DFT results

According to r²SCAN, Zr8C5N (Immm) has a density of states within about 0.4 eV of the Fermi level of 0.353 states/eV per atom and an energy of mixing from Zr4N3 and Zr4C3 in the Cmmm structure of -13.24 meV/atom.
According to PBEsol, a (100) film of Rb2PBr5 (about 12 Å thick (on the ordered crystal's own axes)) has a lattice constant a of 7.706 Å, a lattice constant b of 9.271 Å, a mean distance to the nearest neighbour of 2.711 Å and a height between the outermost atoms of 11.23 Å.
According to optB86b-vdW, W2Ta6Ca6N15Cl (R3m) has a density of states within about 0.4 eV of the Fermi level of 0.391 states/eV per atom.
At the PBEsol level, the (11-20) surface of V2SiN2S2 (P-6m2) (6.0 Å film) shows a surface energy of 1.82 J/m².
According to PET-OMAD-S (machine-learned potential), a (0001) slab of Au2PdMg4 (R-3m) (7.3 Å thick film) has a surface energy of 0.80 J/m².
According to optPBE-vdW, a two-dimensional structure of Zr2Hf3S8Te2 (Cm) (1-layer) (remark: doubtful: it includes the strain energy of another functional's geometry) has a formation energy of -1.49 eV per atom.
According to HSE06, the (010) surface of Mg2CdTe3 (Cc) (13.7 Å film) has a calculated smallest direct gap of 2.848 eV.
According to r2SCAN+rVV10, CuBa2O4 (I4/mmm) has a density of states within about 0.4 eV of the Fermi level of 0.537 states/eV per atom.
According to HSE06, Co3Fe5V8Ta8 (P422) has a volume of 13.9 Å³ per atom.
At the r²SCAN level, the (100) surface of Sc4FeRh3 (I4/mmm) (8.9 Å film) shows a net magnetic moment of 0.20 μB per atom.
At the r2SCAN+SOC level, the Vac(Sn)^{×} defect in SnV4Ta3 (P4/mmm) (cell size N_atoms = 32) shows a density of states within about 0.4 eV of the Fermi level of 1.166 states/eV per atom.
At the BEEF-vdW level, Cu3AsS4 (P-43m) shows a density of states within about 0.4 eV of the Fermi level of 0.388 states/eV per atom.
At the r2SCAN+D3(BJ)-ATM level, a (0 1 0) slab of Bi2Ti (Fddd) (7.6 Å thick film) shows a work function of 4.13 eV.
At the r2SCAN+SOC level, a (0 1 0) slab of InMg2Ba6 (Fmmm) (14.9 Å thick film) shows a work function of 2.42 eV.
At the r²SCAN level, the Vac(V)^{×} defect in V2Nb3N5 (P-6m2) (cell size N_atoms = 40) shows a mean outward shift of the defect site's first shell of neighbours of 0.107 Å and a largest shift of a host atom of 0.146 Å.
According to r2SCAN+rVV10, NiNbTe5 (P21/m) has a density of states within about 0.4 eV of the Fermi level of 0.324 states/eV per atom.
At the vdW-DF-cx level, Cs2HfBrCl4I (I4mm) shows a formation energy of -2.22 eV per atom.
According to r²SCAN, a neutral Pb interstitial in Ba3Ti2PbO9 (Amm2) (30-atom cell) has a largest shift of a host atom of 0.731 Å.
According to PBEsol, the V(Ga)^{×} defect (next to 2 As and 2 N) in Ga2NAs (Cm) (pure-element reservoirs, 32-atom supercell) has a formation energy of 0.89 eV.
At the r²SCAN level, AgAuYMg (F-43m) (remark: without LO-TO splitting) shows a highest zone-center phonon frequency of 210 cm⁻¹.
According to PET-MAD-S 1.6 (machine-learned potential), SnPb7S2Se4Te2 (I4/mmm) has a bulk modulus of 45 GPa.
According to LDA, a (1 0 1) slab of Fe2BaSi2 (I4/mmm) (7.6 Å thick film) (remark: doubtful: it includes the strain energy of another functional's geometry) has a surface energy of 1.42 J/m².
According to PBEsol, the (001) surface of HfPtGe (Pnma) (15.3 Å film) has a surface energy of 2.27 J/m².
According to PET-OMat-S (machine-learned potential), Nb2Cr3Mo (R-3m) has a volume of 14.9 Å³ per atom.
According to LDA, a (0 0 1) slab of Al5Ru6Mo (Immm) (19.0 Å thick film) has a work function of 4.76 eV.
According to PBEsol, the Ga(Al) defect in manganese aluminum (P4/mmm) (with 10% gallium) has a density of states within about 0.4 eV of the Fermi level of 0.587 states/eV per atom, a spin polarisation near the Fermi level of -39.22 %, a net spin moment of the cell of 22.6 μB and a largest spin moment on one atom of 2.307 μB.
According to LDA, a (0 1 0) slab of BiSn3In (P21/m) (6.0 Å thick film) has a work function of 4.12 eV.
According to r²SCAN, a (11-20) slab of NbZrHf2N4 (R-3m) (7.9 Å thick film) has a calculated band gap of 0.00 eV.
At the r2SCAN+rVV10 level, Ti7C3N4 (R-3m) shows a density of states within about 0.4 eV of the Fermi level of 0.316 states/eV per atom.
At the r²SCAN level, a (1 1 0) slab of Au2MnMg (P4/mmm) (4.5 Å thick film) shows a largest spin moment on one atom of 4.302 μB.
According to r²SCAN, the Rh(Si) defect in Hf3Si2 (P4/mbm) (1 of 12 replaced) has a density of states within about 0.4 eV of the Fermi level of 0.657 states/eV per atom.
At the optB88-vdW level, the Zr(Sr) defect in Ca3SrBa4 (P4/mmm) (1 of 4 replaced) shows a substitution energy of 1.99 eV.